Calculated properties

* Ti6Ir7Al16 in Fm-3m, neutral Al-on-Ti antisite, 29-atom cell, from the pure elements: optB88-vdW (remark: doubtful: it includes the strain energy of another functional's geometry) formation energy -0.38 eV
* NaSrAs (sodium strontium arsenide) in F-43m, (110) facet, 7.6 Å thick film: DFT-r2SCAN electron affinity 2.65 eV
* InAl3PAs3 in P3m1, (11-20) facet, 8.1 Å thick film: N12 (remark: doubtful: it includes the strain energy of another functional's geometry) surface energy 0.53 J/m2
* Pt-Cu compound Pt3Cu2 in P-3m1, (10-10) facet, 9.4 Å thick film: BEEF-vdW (remark: doubtful: it includes the strain energy of another functional's geometry) surface energy 1.83 J/m2
* Au-Ag-In compound Au3Ag2In3 in P63/mcm, (10-11) facet, 11.0 Å thick film: WC (remark: doubtful: it includes the strain energy of another functional's geometry) surface energy 0.93 J/m2
* Chevrel-phase Mo3S4, Sb-for-Mo substitution (Sb_Mo), 1 in every 12 substituted: DFT-HSE06 (remark: doubtful: it includes the strain energy of another functional's geometry) substitution energy 3.75 eV
* V-Co compound VCo8 in I4/mmm, neutral Co monovacancy (v_Co) (next to 11 Co and 1 V), periodic cell with 27 atoms: PBEsol+DMFT largest lasting moment of a d shell in the paramagnet 0.757 μB, largest instantaneous moment of a d shell 1.917 μB
* Al2PAs in R-3m, Sb substituting for As, 25% Sb: optB88-vdW density of states within about 0.4 eV of the Fermi level 0.291 states/eV per atom
* GaGeSe in R-3m, neutral Ga-on-Ge antisite (Ga_Ge), periodic cell with 24 atoms: rVV10 calculated gap between filled and empty levels 0.000 eV
* PbO2 (lead oxide) in Pnma, (100) facet, 12.2 Å thick film: PBEsol+D3(BJ) density of states within about 0.2 eV of the Fermi level 0.236 states/eV per atom
* K2NiF4-type Ca2SiO4, vanadium-for-Si substitution, 1 in every 9 substituted: DFT-HSE06 substitution energy 0.49 eV
* In7As4Sb3 in R3, Hg-for-In substitution (Hg_In) (site 2 of 3), 14.3% Hg doping: DFT-r2SCAN lattice constant a 11.76 Å, lattice constant c 10.87 Å, mean distance from the doped site to its 4 nearest neighbours 2.718 Å, change in volume per atom -0.552 %
* NbMo2Pt in Ama2, (110) surface, 8.2 Å film: DFT-r2SCAN density of states within about 0.2 eV of the Fermi level 0.893 states/eV per atom
* Al6PAs5 in C2: DFT (LDA) hole mass (harmonic mean over directions) 0.244 m_e
* La2AuGe in Fm-3m, (110) surface, 10.5 Å film: WC calculated band gap 0.00 eV
* Fe-Pt-Ni compound Fe2Pt2Ni5 in C2/m, (100) facet, 12.0 Å thick film: DFT-HSE06 (remark: doubtful: it includes the strain energy of another functional's geometry) surface energy 1.40 J/m2
* Cd5Zn2Se7 (cadmium zinc selenide) in R3m, Bi-for-Se substitution (Bi_Se) (site 3 of 7), 1 in every 21 substituted: r2SCAN+rVV10 net spin moment of the cell 1 μB, largest spin moment on one atom 0.253 μB
* BaScIrO6 (barium scandium iridium oxide) in P312: DFT-HSE06 largest spin moment on one atom 1.035 μB
* Lu2O3 (lutetium oxide) in R-3c, (0001) facet, 9.8 Å thick film: DFT-PBEsol surface energy 1.68 J/m2
* Nb5Si3 (niobium silicide) in P63/mcm, Na-for-Nb substitution (Na_Nb) (8-fold site), 1 in every 20 substituted: DFT-HSE06 substitution energy 3.45 eV
* HfNbCSn in P63mc, (10-10) facet, 8.4 Å thick film: mBEEF work function 3.82 eV
* CuMoO4 in Cmcm: DFT-r2SCAN lattice constant a 5.631 Å, lattice constant b 9.241 Å, lattice constant c 5.885 Å
* NaTaBr6 in C2/m: vdW-DF-cx (remark: doubtful) electron effective mass 1.38 m_e
* BaCa2Br6 (barium calcium bromide) in P-31m, (11-20) facet, 3.7 Å thick film: PET-OMat-S (machine-learned potential) surface energy 0.19 J/m2
* UFeSi (uranium iron silicide) in Pnma: DFT-HSE06 (remark: doubtful: it includes the strain energy of another functional's geometry) formation energy -0.02 eV/atom
* Ba2Sr2ZnHgBi4 in Cm: DFT-r2SCAN energy of mixing from BaSrZnBi2 and BaSrHgBi2 in the Cmc21 structure 1.615 meV/atom
* CdHgSSe in P3m1, (11-20) facet, 4.2 Å thick film: DFT (LDA) (remark: doubtful: it includes the strain energy of another functional's geometry) surface energy 0.31 J/m2
* MgCdSSe in P4/mmm, Au substituting for Mg, 1 in 8: MS-PBEl density of states within about 0.4 eV of the Fermi level 0.106 states/eV per atom
* ferroelectric LiNbO3, Zn-for-Li substitution (Zn_Li), 1 in every 8 substituted: r2SCAN0 (remark: doubtful) net spin moment of the cell 0.500 μB, largest spin moment on one atom 0.095 μB
* V2CS in P63/mmc, Zr-for-vanadium substitution (Zr_V), 1 in every 16 substituted: DFT-PBEsol density of states within about 0.4 eV of the Fermi level 0.683 states/eV per atom
* Ba2Zn2PAsO in Cm, (010) surface, 6.1 Å film: DFT-r2SCAN mean distance to the nearest neighbour 2.290 Å, distance between the film's outermost nuclei 4.630 Å, shortest distance between two atoms 1.908 Å
* Zr-Ru-Fe compound Zr3RuFe2 in P4/mmm, (101) facet, 6.0 Å thick film: DFT-r2SCAN (remark: doubtful) surface energy 2.23 J/m2